First-principles data

compound & system & functional & result \\
\hline
gas-phase reaction AsH2(tBu) + HF → AsH2F + isobutane & - & PBE0-D3(BJ) & absolute value of the TS imaginary frequency 1209 cm⁻¹; d$_{TS}$(F-H), breaking bond 1.322 Å; d$_{TS}$(As-C), breaking bond 2.465 Å; interatomic distance between carbon and hydrogen in the transition state, for the bond that forms 1.314 Å; interatomic distance between arsenic and fluorine in the transition state, for the bond that forms 2.189 Å \\
gas-phase reaction cyclo[CH2CHCHCH2CHCHCHCH] → cyclo[CHCHCHCHCHCHCHCH] + H2 & - & PBE0-D3(BJ) & TS imaginary mode frequency (absolute value) 1020 cm⁻¹; shortest C-H distance in the transition state (breaking bond) 1.636 Å; longest C-H distance in the transition state (breaking bond) 1.700 Å; d(H–H) at the saddle point for the bond being formed 0.89 Å \\
gas-phase reaction SiH3Cl + NH3 → SiH3(NH2) + HCl & - & PBE0-D3(BJ) & absolute value of the TS imaginary frequency 120 cm⁻¹; d$_{TS}$(N-H), breaking bond 1.075 Å; d$_{TS}$(Si-Cl), breaking bond 2.786 Å; interatomic distance between chlorine and hydrogen in the transition state, for the bond that forms 1.886 Å; interatomic distance between silicon and nitrogen in the transition state, for the bond that forms 1.865 Å \\
gas-phase reaction In(OEt) → In(OH) + C2H4 & - & PBE0-D3(BJ) & absolute value of the TS imaginary frequency 1296 cm⁻¹; d$_{TS}$(C-H), breaking bond 1.630 Å; d$_{TS}$(O-C), breaking bond 1.615 Å; interatomic distance between oxygen and hydrogen in the transition state, for the bond that forms 1.106 Å \\
gas-phase reaction Al(N(CH3)2)(C2H5)2 → AlH(C2H5)2 + CH3NCH2 & - & PBE0-D3(BJ) & TS imaginary mode frequency (absolute value) 405 cm⁻¹; d$_{TS}$(C-H), breaking bond 1.891 Å; d$_{TS}$(Al-N), breaking bond 2.019 Å; Al-H separation at the saddle point for the nascent bond 1.696 Å \\
gas-phase reaction Al(CH3CH2CH2CH2)(CH3)2 → AlH(CH3)2 + CH3CH2CHCH2 & - & PBE0-D3(BJ) & TS imaginary mode frequency (absolute value) 583 cm⁻¹; d$_{TS}$(C-H), breaking bond 1.781 Å; d$_{TS}$(Al-C), breaking bond 2.136 Å; Al-H separation at the saddle point for the nascent bond 1.665 Å \\
gas-phase reaction Ge(nBu)Cl3 → GeHCl3 + C4H8 & C4H8: 1-butene & PBE0-D3(BJ) & absolute value of the TS imaginary frequency 740 cm⁻¹; d$_{TS}$(C-H), breaking bond 1.853 Å; d$_{TS}$(Ge-C), breaking bond 2.034 Å; interatomic distance between germanium and hydrogen in the transition state, for the bond that forms 1.623 Å \\
gas-phase reaction GaMe2(nBu) → GaHMe2 + C4H8 & C4H8: 1-butene & PBE0-D3(BJ) & absolute value of the TS imaginary frequency 680 cm⁻¹; d$_{TS}$(C-H), breaking bond 1.721 Å; d$_{TS}$(Ga-C), breaking bond 2.153 Å; interatomic distance between gallium and hydrogen in the transition state, for the bond that forms 1.668 Å \\
gas-phase reaction Ru(dmpd)2 + H2 → Ru(dmpd)H + Hdmpd & dmpd: 2,4-dimethylpentadienyl & PBE0-D3(BJ) & absolute value of the TS imaginary frequency 766 cm⁻¹; H-H distance of the breaking bond at the TS 1.505 Å; d$_{TS}$(Ru-C), breaking bond 2.211 Å; interatomic distance between carbon and hydrogen in the transition state, for the bond that forms 1.601 Å; interatomic distance between ruthenium and hydrogen in the transition state, for the bond that forms 1.603 Å \\
gas-phase reaction LaI3 + H2O → LaI2(OH) + HI & - & PBE0-D3(BJ) & absolute value of the TS imaginary frequency 92 cm⁻¹; d$_{TS}$(O-H), breaking bond 2.291 Å; d$_{TS}$(La-I), breaking bond 3.402 Å; interatomic distance between iodine and hydrogen in the transition state, for the bond that forms 1.630 Å; interatomic distance between lanthanum and oxygen in the transition state, for the bond that forms 2.103 Å \\
the gas-phase reaction P(tBu)3 → PH(tBu)2 + Me2C=CH2 & - & PBE0-D3(BJ) & absolute value of the TS imaginary frequency 1017 cm⁻¹; d$_{TS}$(C-H), breaking bond 1.942 Å; d$_{TS}$(P-C), breaking bond 1.916 Å; interatomic distance between phosphorus and hydrogen in the transition state, for the bond that forms 1.475 Å \\
the gas-phase reaction Al(OEt)3 + H2O → Al(OH)(OEt)2 + EtOH & - & PBE0-D3(BJ) & absolute value of the TS imaginary frequency 1008 cm⁻¹; d$_{TS}$(O-H), breaking bond 1.198 Å; d$_{TS}$(Al-O), breaking bond 1.827 Å; interatomic distance between oxygen and hydrogen in the transition state, for the bond that forms 1.247 Å; interatomic distance between aluminum and oxygen in the transition state, for the bond that forms 1.858 Å \\
gas-phase reaction BHI2 → BI + HI & - & PBE0-D3(BJ) & TS imaginary mode frequency (absolute value) 108 cm⁻¹; d$_{TS}$(B-H), breaking bond 2.98 Å; d$_{TS}$(B-I), breaking bond 3.491 Å; I-H separation at the saddle point for the nascent bond 1.611 Å \\
gas-phase reaction Mg(OiPr)2 → MgH(OiPr) + Me2CO & - & PBE0-D3(BJ) & absolute value of the TS imaginary frequency 365 cm⁻¹; d$_{TS}$(C-H), breaking bond 2.037 Å; d$_{TS}$(Mg-O), breaking bond 1.992 Å; interatomic distance between magnesium and hydrogen in the transition state, for the bond that forms 1.782 Å \\
gas-phase reaction Mo(OiPr)5 → MoH(OiPr)4 + Me2CO & - & PBE0-D3(BJ) & absolute value of the TS imaginary frequency 226 cm⁻¹; d$_{TS}$(C-H), breaking bond 1.904 Å; d$_{TS}$(Mo-O), breaking bond 2.287 Å; interatomic distance between molybdenum and hydrogen in the transition state, for the bond that forms 1.761 Å \\
the gas-phase reaction TiCp(OMe)3 + SiH4 → TiCpH(OMe)2 + SiH3(OMe) & - & PBE0-D3(BJ) & absolute value of the TS imaginary frequency 228 cm⁻¹; d$_{TS}$(Si-H), breaking bond 1.610 Å; d$_{TS}$(Ti-O), breaking bond 2.013 Å; interatomic distance between titanium and hydrogen in the transition state, for the bond that forms 1.916 Å; interatomic distance between oxygen and silicon in the transition state, for the bond that forms 1.828 Å \\
the gas-phase reaction SiH3(NMe2) + H2O → SiH2(NMe2)(OH) + H2 & - & PBE0-D3(BJ) & absolute value of the TS imaginary frequency 1180 cm⁻¹; d$_{TS}$(O-H), breaking bond 1.134 Å; d$_{TS}$(Si-H), breaking bond 1.755 Å; d‡(H···H), forming bond 1.124 Å; interatomic distance between silicon and oxygen in the transition state, for the bond that forms 1.884 Å \\
gas-phase reaction Ga(NEt2) → GaH + EtN=CHMe & - & PBE0-D3(BJ) & absolute value of the TS imaginary frequency 175 cm⁻¹; d$_{TS}$(C-H), breaking bond 2.021 Å; d$_{TS}$(Ga-N), breaking bond 2.255 Å; interatomic distance between gallium and hydrogen in the transition state, for the bond that forms 1.727 Å \\
gas-phase reaction IrF5 + H2 → IrHF4 + HF & - & PBE0-D3(BJ) & absolute value of the TS imaginary frequency 1167 cm⁻¹; H-H distance of the breaking bond at the TS 1.023 Å; d$_{TS}$(Ir-F), breaking bond 2.012 Å; interatomic distance between fluorine and hydrogen in the transition state, for the bond that forms 1.296 Å; interatomic distance between iridium and hydrogen in the transition state, for the bond that forms 1.729 Å \\
the gas-phase reaction SiCl3OCH(CH2N(CH3)2)(CH3) → CH3N(CH3)CH2CHCH2 + SiCl3OH & - & PBE0-D3(BJ) & TS imaginary mode frequency (absolute value) 1265 cm⁻¹; d$_{TS}$(C-H), breaking bond 1.248 Å; d$_{TS}$(C-O), breaking bond 2.184 Å; O-H separation at the saddle point for the nascent bond 1.463 Å \\
gas-phase reaction SiMe3(NEtMe) → SiHMe3 + MeN=CHMe & - & PBE0-D3(BJ) & absolute value of the TS imaginary frequency 634 cm⁻¹; d$_{TS}$(C-H), breaking bond 2.041 Å; d$_{TS}$(Si-N), breaking bond 1.877 Å; interatomic distance between silicon and hydrogen in the transition state, for the bond that forms 1.793 Å \\
the gas-phase reaction Ta(NtBu)(NEtMe)3 + NH3 → Ta(NtBu)(NH2)(NEtMe)2 + HNEtMe & - & PBE0-D3(BJ) & absolute value of the TS imaginary frequency 1265 cm⁻¹; d$_{TS}$(N-H), breaking bond 1.286 Å; d$_{TS}$(Ta-N), breaking bond 2.265 Å; interatomic distance between nitrogen and hydrogen in the transition state, for the bond that forms 1.295 Å; interatomic distance between tantalum and nitrogen in the transition state, for the bond that forms 2.265 Å \\
gas-phase reaction Y(OtBu)3 → Y(OH)(OtBu)2 + Me2C=CH2 & - & PBE0-D3(BJ) & absolute value of the TS imaginary frequency 2000 cm⁻¹; d$_{TS}$(C-H), breaking bond 1.397 Å; d$_{TS}$(O-C), breaking bond 1.883 Å; interatomic distance between oxygen and hydrogen in the transition state, for the bond that forms 1.241 Å \\
the gas-phase reaction AsH2(NiPr2) → AsH3 + iPrN=CMe2 & - & PBE0-D3(BJ) & absolute value of the TS imaginary frequency 854 cm⁻¹; d$_{TS}$(C-H), breaking bond 1.281 Å; d$_{TS}$(As-N), breaking bond 2.512 Å; interatomic distance between arsenic and hydrogen in the transition state, for the bond that forms 1.845 Å \\
gas-phase reaction AlHMe2 + H2O → AlMe2(OH) + H2 & - & PBE0-D3(BJ) & absolute value of the TS imaginary frequency 1179 cm⁻¹; d$_{TS}$(O-H), breaking bond 1.216 Å; d$_{TS}$(Al-H), breaking bond 1.785 Å; d‡(H···H), forming bond 1.074 Å; interatomic distance between aluminum and oxygen in the transition state, for the bond that forms 1.888 Å \\
gas-phase reaction FeCp2 + HF → FeCpF + CpH & - & PBE0-D3(BJ) & absolute value of the TS imaginary frequency 821 cm⁻¹; d$_{TS}$(F-H), breaking bond 1.246 Å; d$_{TS}$(Fe-C), breaking bond 3.096 Å; interatomic distance between carbon and hydrogen in the transition state, for the bond that forms 1.311 Å; interatomic distance between iron and fluorine in the transition state, for the bond that forms 1.921 Å \\
gas-phase reaction Pd(Me-amd)2 + H2O → Pd(OH)(Me-amd) + HMe-amd & Me-amd: N,N'-dimethylacetamidinato & PBE0-D3(BJ) & absolute value of the TS imaginary frequency 159 cm⁻¹; d$_{TS}$(O-H), breaking bond 0.994 Å; d$_{TS}$(Pd-N), breaking bond 2.552 Å; interatomic distance between nitrogen and hydrogen in the transition state, for the bond that forms 1.723 Å; interatomic distance between palladium and oxygen in the transition state, for the bond that forms 2.585 Å \\
the gas-phase reaction Te(OiPr)2 → TeH(OiPr) + Me2CO & - & PBE0-D3(BJ) & absolute value of the TS imaginary frequency 464 cm⁻¹; d$_{TS}$(C-H), breaking bond 1.307 Å; d$_{TS}$(Te-O), breaking bond 2.179 Å; interatomic distance between tellurium and hydrogen in the transition state, for the bond that forms 1.877 Å \\
gas-phase reaction WO2F2 + H2 → WO2HF + HF & - & PBE0-D3(BJ) & absolute value of the TS imaginary frequency 879 cm⁻¹; H-H distance of the breaking bond at the TS 1.035 Å; d$_{TS}$(W-F), breaking bond 2.132 Å; interatomic distance between fluorine and hydrogen in the transition state, for the bond that forms 1.157 Å; interatomic distance between tungsten and hydrogen in the transition state, for the bond that forms 1.867 Å \\
gas-phase reaction SiH3(CF3) → SiH2 + CHF3 & - & PBE0-D3(BJ) & absolute value of the TS imaginary frequency 1030 cm⁻¹; d$_{TS}$(Si-H), breaking bond 1.529 Å; d$_{TS}$(Si-C), breaking bond 2.402 Å; interatomic distance between carbon and hydrogen in the transition state, for the bond that forms 1.486 Å \\
gas-phase reaction Si(NMe2)3(NiPr2) → SiH(NMe2)3 + iPrN=CMe2 & - & PBE0-D3(BJ) & absolute value of the TS imaginary frequency 495 cm⁻¹; d$_{TS}$(C-H), breaking bond 1.865 Å; d$_{TS}$(Si-N), breaking bond 2.016 Å; interatomic distance between silicon and hydrogen in the transition state, for the bond that forms 1.627 Å \\
gas-phase reaction Si(OEt)4 + H2S → Si(OEt)3(SH) + EtOH & - & PBE0-D3(BJ) & absolute value of the TS imaginary frequency 229 cm⁻¹; d$_{TS}$(S-H), breaking bond 1.791 Å; d$_{TS}$(Si-O), breaking bond 1.790 Å; interatomic distance between oxygen and hydrogen in the transition state, for the bond that forms 1.076 Å; interatomic distance between silicon and sulfur in the transition state, for the bond that forms 2.633 Å \\